Within r²SCAN+rVV10, Ge2SbS3 (space group P21/m) is found to have an averaged Ge self-IFC of 114 N/m, an averaged Sb self-IFC of 119 N/m and an averaged S self-IFC of 109 N/m.
LaLiO2 (space group #14) was studied in r2SCAN, where its averaged Li self-IFC equals 75 N/m, its averaged La self-IFC equals 207 N/m and its averaged O self-IFC equals 116 N/m.
Al2BiLaO6 (space group #44) was studied in r2SCAN, where its averaged La self-IFC equals 184 N/m, its averaged Bi self-IFC equals 189 N/m, its averaged Al self-IFC equals 303 N/m and its averaged O self-IFC equals 203 N/m.
Within r²SCAN+rVV10, ordered Mg0.25Cd0.75S (space group #215) is found to have an averaged Mg self-IFC of 111 N/m, an averaged Cd self-IFC of 100 N/m and an averaged S self-IFC of 129 N/m.
Within r2SCAN, VLiCs2O4 (space group #36) is found to have an averaged Cs self-IFC of 38 N/m, an averaged Li self-IFC of 77 N/m, an averaged V self-IFC of 822 N/m and an averaged O self-IFC of 217 N/m.
Within r2SCAN, GaMnB (space group #65) is found to have an averaged Mn self-IFC of 204 N/m, an averaged Ga self-IFC of 95 N/m and an averaged B self-IFC of 242 N/m.
ScK2Si4O10F (space group #87) was studied in r2SCAN, where its averaged K self-IFC equals 40 N/m, its averaged Sc self-IFC equals 297 N/m, its averaged Si self-IFC equals 768 N/m, its averaged O self-IFC equals 356 N/m and its averaged F self-IFC equals 114 N/m.
Within r2SCAN, LiSrC3O3N3 (space group C2/c) is found to have an averaged Li self-IFC of 75 N/m, an averaged Sr self-IFC of 93 N/m, an averaged C self-IFC of 856 N/m, an averaged O self-IFC of 389 N/m and an averaged N self-IFC of 598 N/m.